* MgBe₂N₂(101̄1) slab in P3̄m1, terminated by Be over N, from the bulk band edges: HSE06 hybrid DFT IP 4.5 eV
* cubic Ag₂O in Pn3̄m, silver-site strontium, equilibrated with the crystal's decomposition phases: r²SCAN with HSE06 band edges (remark: further charges may be stable) ΔE_f(q = +1) with the Fermi energy at the VBM 0.77 eV, ΔE_f(q = 0) with the Fermi energy at the VBM 1.76 eV